1. first intermediate in the wet F⁻ etch of silicon nitride, cleaving the Si-N bond of the cluster model SiF3-NHSi(NH2)3 in aqueous solution, 3 further explicit waters, etchant at 1 mol/L, associative path; at this point: adduct: ωB97M-V/SMD//B3LYP-D4 bond order (Wiberg) of the Si–N linkage to the departing fragment 0.78, IAO atomic charge at the Si centre 1.99 e, leaving-nitrogen IAO charge -1.20 e
2. second saddle point along the reaction path for Si–N bond rupture by HF in water-solvated Si(OH)3-N(CH3)SiH3 (cluster model for SiCN), 3 further explicit waters, etchant at 1 mol/L, associative path; at this point: Si-N breaks: ωB97M-V/SMD//B3LYP-D4 bond order (Wiberg) of the Si–N linkage to the departing fragment 0.21, IAO atomic charge at the Si centre 1.94 e, leaving-nitrogen IAO charge -0.82 e
3. the second transition state in the aqueous cleavage of the Si-N bond of Si(NHSiH3)(OH)2-NHSiH3 (a cluster model of silicon nitride) by H2F3⁻, 3 further explicit waters, etchant at 1 mol/L, associative path; at this point: Si-N breaks: ωB97M-V/SMD//B3LYP-D4 bond order (Wiberg) of the Si–N linkage to the departing fragment 0.08, IAO atomic charge at the Si centre 1.92 e, leaving-nitrogen IAO charge -1.01 e
4. first transition state in the aqueous cleavage of the Si-N bond of Si(SiH3)2(NH2)-NHSiH3 (a cluster model of silicon-rich nitride) by HF, 3 further explicit waters, etchant at 1 mol/L, associative path; at this point: Si-F forms: ωB97M-V/SMD//B3LYP-D4 bond order (Wiberg) of the Si–N linkage to the departing fragment 0.87, IAO atomic charge at the Si centre 0.96 e, leaving-nitrogen IAO charge -1.14 e, Wiberg bond index of the forming Si–F bond 0.16
5. transition state 2 of the aqueous Si(OH)3-NHSiH3 + H3PO4 reaction (Si-N cleavage, silicon nitride cluster model), 1 further explicit water, etchant at 1 mol/L, associative path; at this point: Si-N breaks: ωB97M-V/SMD//B3LYP-D4 bond order (Wiberg) of the Si–N linkage to the departing fragment 0.18, IAO atomic charge at the Si centre 1.91 e, leaving-nitrogen IAO charge -0.99 e
6. second transition state in the aqueous cleavage of the Si-N bond of Si(NHSiH3)2(NH2)-NHSiH3 (a silicon nitride cluster model) by H3PO4 with H3O⁺, 3 further explicit waters, etchant at 1 mol/L, its parts already together, associative path; at this point: H transfer: ωB97M-V/SMD//B3LYP-D4 bond order (Wiberg) of the Si–N linkage to the departing fragment 0.63, IAO atomic charge at the Si centre 1.71 e, leaving-nitrogen IAO charge -1.08 e
7. first transition state of the Si-N bond-breaking wet-etch reaction of Si(NHSiH3)(NH2)2-NHSiH3 (SiN_x cluster model) with aqueous H2PO4⁻, 3 further explicit waters, etchant at 1 mol/L, associative path; at this point: Si-O forms: ωB97M-V/SMD//B3LYP-D4 bond order (Wiberg) of the Si–N linkage to the departing fragment 0.75, IAO atomic charge at the Si centre 1.73 e, leaving-nitrogen IAO charge -1.19 e, Wiberg bond index of the forming Si–O bond 0.17
8. first transition state in the aqueous cleavage of the Si-N bond of Si(CH3)(OH)2-NHSiH3 (a cluster model of SiCN) by F⁻ with NH4⁺, 3 further explicit waters, etchant at 1 mol/L, its parts already together, associative path; at this point: Si-F forms: ωB97M-V/SMD//B3LYP-D4 bond order (Wiberg) of the Si–N linkage to the departing fragment 0.79, IAO atomic charge at the Si centre 1.77 e, leaving-nitrogen IAO charge -1.18 e, Wiberg bond index of the forming Si–F bond 0.15
9. intermediate in the aqueous cleavage of the Si-N bond of Si(NH2)2-NH in the ring Si(NH2)2NH(SiH2NH)3 (a cluster model of silicon nitride) by OH⁻, 3 further explicit waters, etchant at 1 mol/L, associative path; at this point: adduct: ωB97M-V/SMD//B3LYP-D4 bond order (Wiberg) of the Si–N linkage to the departing fragment 0.72, IAO atomic charge at the Si centre 1.68 e, leaving-nitrogen IAO charge -1.17 e, Wiberg bond order of the new Si–O bond 0.40
10. sixth transition state in the aqueous cleavage of the Si-N bond of Si(OSiH3)(NH2)2-NHSiH3 (a cluster model of silicon oxynitride) by H2F3⁻, 3 further explicit waters, etchant at 1 mol/L, associative path; at this point: Si-N breaks: ωB97M-V/SMD//B3LYP-D4 bond order (Wiberg) of the Si–N linkage to the departing fragment 0.07, IAO atomic charge at the Si centre 1.89 e, leaving-nitrogen IAO charge -1.01 e
11. first intermediate in the aqueous cleavage of the Si-N bond of Si(NHSiH3)2(NH2)-NHSiH3 (a cluster model of silicon nitride) by OH⁻ with N(CH3)4⁺, 3 further explicit waters, etchant at 1 mol/L, its parts already together, associative path; at this point: adduct: ωB97M-V/SMD//B3LYP-D4 bond order (Wiberg) of the Si–N linkage to the departing fragment 0.72, IAO atomic charge at the Si centre 1.68 e, leaving-nitrogen IAO charge -1.16 e, Wiberg bond order of the new Si–O bond 0.47
12. first activated complex formed as H3PO4 breaks the Si–N bond of Si(OH)3–NHSiH3 (a cluster mimicking silicon nitride) in aqueous medium, 2 further explicit waters, etchant at 1 mol/L, associative path; at this point: Si-O forms: ωB97M-V/SMD//B3LYP-D4 bond order (Wiberg) of the Si–N linkage to the departing fragment 0.54, IAO atomic charge at the Si centre 1.89 e, leaving-nitrogen IAO charge -0.94 e, Wiberg bond index of the forming Si–O bond 0.10
13. fourth intermediate in the aqueous cleavage of the Si-N bond of SiF2-NH in the ring SiF2NH(SiH2NH)3 (a cluster model of silicon nitride) by HF2⁻, 3 further explicit waters, etchant at 1 mol/L, associative path; at this point: adduct: ωB97M-V/SMD//B3LYP-D4 bond order (Wiberg) of the Si–N linkage to the departing fragment 0.44, IAO atomic charge at the Si centre 1.88 e, leaving-nitrogen IAO charge -0.95 e, Wiberg bond order of the new Si–O bond 0.44
14. third intermediate in the aqueous cleavage of the Si-N bond of Si(OSiH3)2(NH2)-NHSiH3 (a cluster model of silicon oxynitride) by HF with H3PO4, 3 further explicit waters, etchant at 1 mol/L, its parts already together, associative path; at this point: adduct: ωB97M-V/SMD//B3LYP-D4 bond order (Wiberg) of the Si–N linkage to the departing fragment 0.45, IAO atomic charge at the Si centre 1.81 e, leaving-nitrogen IAO charge -0.91 e, Wiberg bond order of the new Si–F bond 0.49
15. the ninth transition state in the aqueous cleavage of the Si-N bond of Si(NH2)3-N(SiH3)2 (a cluster model of silicon nitride) by HF with H3PO4, 3 further explicit waters, etchant at 1 mol/L, its parts already together, associative path; at this point: H transfer: ωB97M-V/SMD//B3LYP-D4 bond order (Wiberg) of the Si–N linkage to the departing fragment 0.54, IAO atomic charge at the Si centre 1.76 e, leaving-nitrogen IAO charge -1.20 e
16. second intermediate (IM2) in the aqueous-phase, NH3-promoted hydrolysis of the Si-N bond of silicon nitride modeled as the cluster Si(NH2)F2-N(SiH3)2, 3 further explicit waters, etchant at 1 mol/L, associative path; at this point: adduct: ωB97M-V/SMD//B3LYP-D4 bond order (Wiberg) of the Si–N linkage to the departing fragment 0.70, IAO atomic charge at the Si centre 1.86 e, leaving-nitrogen IAO charge -1.33 e, Wiberg bond order of the new Si–O bond 0.67
17. first activated complex formed as HF breaks the Si–N bond of SiF3–NHSiH3 (a cluster mimicking silicon nitride) in aqueous medium, no further explicit waters, etchant at 1 mol/L, associative path; at this point: Si-F forms and H transfer: ωB97M-V/SMD//B3LYP-D4 bond order (Wiberg) of the Si–N linkage to the departing fragment 0.64, IAO atomic charge at the Si centre 2.10 e, leaving-nitrogen IAO charge -1.04 e, Wiberg bond index of the forming Si–F bond 0.15
18. the second intermediate in the aqueous cleavage of the Si-N bond of SiF3-N(SiH3)2 (a cluster model of silicon nitride) by HF2⁻, 1 further explicit water, etchant at 1 mol/L, associative path; at this point: adduct: ωB97M-V/SMD//B3LYP-D4 bond order (Wiberg) of the Si–N linkage to the departing fragment 0.36, IAO atomic charge at the Si centre 1.97 e, leaving-nitrogen IAO charge -1.09 e, Wiberg bond order of the new Si–O bond 0.54
19. second intermediate in the aqueous cleavage of the Si-N bond of Si(NHSiH3)2(OH)-NHSiH3 (a cluster model of silicon nitride) by HO2⁻ (keeping its O-O bond), 3 further explicit waters, etchant at 1 mol/L, associative path; at this point: adduct: ωB97M-V/SMD//B3LYP-D4 bond order (Wiberg) of the Si–N linkage to the departing fragment 0.75, IAO atomic charge at the Si centre 1.74 e, leaving-nitrogen IAO charge -1.18 e
20. first activated complex formed as H3PO4 splits the silicon–nitrogen bond of Si(OH)3-N(CH3)SiH3 (a cluster mimicking SiCN) in aqueous solution, 3 further explicit waters, etchant at 1 mol/L, associative path; at this point: Si-O forms: ωB97M-V/SMD//B3LYP-D4 bond order (Wiberg) of the Si–N linkage to the departing fragment 0.51, IAO atomic charge at the Si centre 1.87 e, leaving-nitrogen IAO charge -0.79 e, Wiberg bond index of the forming Si–O bond 0.16
21. aqueous SiF2-NH in the ring SiF2NH(SiH2NH)3, reactant, before attack at the bond written as a dash: ωB97M-V/SMD//B3LYP-D4 bond order (Wiberg) of the Si–N linkage to the departing fragment 0.81, IAO atomic charge at the Si centre 1.96 e, leaving-nitrogen IAO charge -1.21 e, highest occupied MO energy -9.672 eV, energy of the lowest unoccupied molecular orbital (which may be diffuse) 0.841 eV
22. second saddle point along the reaction path for Si–N bond rupture by H3PO4 in water-solvated Si(OH)3-N(CH3)SiH3 (cluster model for SiCN), 3 further explicit waters, etchant at 1 mol/L, associative path; at this point: Si-N breaks: ωB97M-V/SMD//B3LYP-D4 (remark: a structure keeps a stray imaginary mode) bond order (Wiberg) of the Si–N linkage to the departing fragment 0.19, IAO atomic charge at the Si centre 1.89 e, leaving-nitrogen IAO charge -0.82 e
23. second transition state in the aqueous cleavage of the Si-N bond of Si(NH2)2F-N(SiH3)2 (a silicon nitride cluster model) by H3PO4 with H3O⁺, 3 further explicit waters, etchant at 1 mol/L, its parts already together, associative path; at this point: H transfer: ωB97M-V/SMD//B3LYP-D4 bond order (Wiberg) of the Si–N linkage to the departing fragment 0.79, IAO atomic charge at the Si centre 1.83 e, leaving-nitrogen IAO charge -1.31 e
24. the first transition state in the aqueous cleavage of the Si-N bond of Si(OH)F2-NHSiH3 (a cluster model of silicon nitride) by two HF, 3 further explicit waters, etchant at 1 mol/L, its parts already together, associative path; at this point: Si-F forms and H transfer: ωB97M-V/SMD//B3LYP-D4 bond order (Wiberg) of the Si–N linkage to the departing fragment 0.82, IAO atomic charge at the Si centre 1.98 e, leaving-nitrogen IAO charge -1.20 e, Wiberg bond index of the forming Si–F bond 0.17